Computed values

crystal	system	theory	remark	result
clean (110) surface of InAs	neutral Ga atom on In's site, 1.57 nm² cell	rev-vdW-DF2//r2SCAN+rVV10	r2SCAN+rVV10 missed its lab check	segregation energy from the sixth atomic layer to the top atomic layer (negative if favourable) 0.06 eV; segregation energy from the sixth atomic layer to the second atomic layer (negative if favourable) 0.01 eV; segregation energy from the sixth atomic layer to the third atomic layer (negative if favourable) -0.01 eV; segregation energy from the sixth atomic layer to the fourth atomic layer (negative if favourable) 0.00 eV
clean AlN(10-10)	neutral S atom on N's site, 1.23 nm² cell	RPBE//r2SCAN+rVV10	r2SCAN+rVV10 missed its lab check; the reference's carrier lies at the surface, so it depends on that one's depth	segregation energy from the sixth atomic layer to the top atomic layer (negative if favourable) -3.21 eV; segregation energy from the sixth atomic layer to the second atomic layer (negative if favourable) -0.99 eV; segregation energy from the sixth atomic layer to the third atomic layer (negative if favourable) -0.77 eV; segregation energy from the sixth atomic layer to the fourth atomic layer (negative if favourable) -0.28 eV
H-covered Ge(110)	neutral Te atom on Ge's site, 1.36 nm² cell	HSE06-D3(BJ)//r2SCAN+rVV10	r2SCAN+rVV10 missed its lab check	segregation energy from the sixth atomic layer to the top atomic layer (negative if favourable) -1.36 eV; segregation energy from the sixth atomic layer to the third atomic layer (negative if favourable) 0.02 eV; segregation energy from the sixth atomic layer to the fourth atomic layer (negative if favourable) -0.01 eV; segregation energy from the sixth atomic layer to the top atomic layer, with that site's H gone to the gas as ½ H2 (negative if favourable) -1.77 eV